DFT results

PBE+D3(BJ) run on monoclinic InBiSb2Te6 in Cm, #8 finished: energy of formation = -0.18 eV/atom
DFT-LDA run on trigonal Al3PAsSb in P3m1, #156, Se(P) center, 1 in 4 finished: calculated gap between filled and empty levels = 0.000 eV
WC run on willemite-II Si3N4, B(Si) center, 1 in 12 finished: net spin moment of the cell = 1 μB, largest spin moment on one atom = 0.040 μB
DFT (PBE) run on TaMo in Cmmm, (100) surface, 9.7 Å film finished: calculated band gap = 0.00 eV